Calculated properties

| crystal | space group | case | method | remark | result |
|---|---|---|---|---|---|
| monoclinic CdSnS2 | C2/m, No. 12 | - | PET-OMat-S (machine-learned potential) | without LO-TO splitting | top zone-centre optical mode 227 1/cm |
| tetragonal Ag2HgGeTe4 | I-42m, No. 121 | - | PET-OMat-S (machine-learned potential) | - | bulk modulus 37 GPa |
| orthorhombic Pd4Ga | Cmmm, No. 65 | - | DFT (PBEsol) | without LO-TO splitting | top zone-centre optical mode 247 1/cm |
| A15 Mo3Ge | Pm-3n, No. 223 | - | DFT (PBEsol) | - | bulk modulus 259 GPa |
| CdPt2In | Pmm2 | - | PET-OMat-S (machine-learned potential) | without LO-TO splitting | top zone-centre optical mode 164 1/cm |
| cubic TiAsH | F-43m, No. 216 | - | MACE-MPA-0 (machine-learned potential) | - | volume 15.5 Å³/atom |
| cubic Ag8B3C | Pm-3m, No. 221 | - | mBEEF | doubtful: the cell and its end members may not have kept one structure | mixing enthalpy with respect to Fm-3m Ag2B and Fm-3m Ag2C -4.117 meV/atom |
| Mg3ZnO4 | P4/mmm | -4.5% uniaxial strain along [100] | PET-MAD-S 1.6 (machine-learned potential) | - | volume 9.1 Å³/atom |
| Na2HgSnS3Te | Cm | - | r2SCAN meta-GGA | - | directionally averaged hole effective mass (harmonic mean) 1.069 mₑ |
| monoclinic Sc2ZrPdPt2 | C2/c, No. 15 | - | DFT (PBEsol) | without LO-TO splitting | top zone-centre optical mode 238 1/cm |
| tetragonal Ca2RuN2 | I4/mmm, No. 139 | - | DFT (PBEsol) | - | volume 15.4 Å³/atom |
| trigonal Zn6Se5S | P31m, No. 157 | - | r2SCAN+D3(BJ) | - | directionally averaged hole effective mass (harmonic mean) 0.364 mₑ; highest Gamma-point phonon wavenumber of the calculated cell 307.6 1/cm; mixing enthalpy with respect to P63mc ZnS and P63mc ZnSe 3.128 meV/atom |
| La3SnO2 | Fmmm | - | r2SCAN meta-GGA | - | electronic density of states near the Fermi level (within about 0.4 eV) 0.404 states/eV per atom |
| Pd3Mg | I4/mmm | - | HSE06 hybrid DFT | - | calculated bandgap 0.00 eV |
| tetragonal Sc2RuPd | P4/mmm, No. 123 | - | PET-OMat-S (machine-learned potential) | - | C44 47.53 GPa; Hill-averaged Poisson ratio 0.307; longitudinal acoustic velocity (polycrystalline average) 5.182 km s⁻¹; polycrystalline shear wave velocity 2.734 km s⁻¹; θ_D from elastic constants 351.5 K |
| tetragonal Zr4NiCu | I422, No. 97 | - | MACE-MPA-0 (machine-learned potential) | without LO-TO splitting | top zone-centre optical mode 187 1/cm |